At the DFT-HSE06 level, V_Al⁰ in orthorhombic Al₂SnO₄ (space group Ama2) (42-atom cell) shows an average outward displacement of the defect's nearest neighbors of 0.230 angstrom and a largest host-atom relaxation distance of 1.592 angstrom.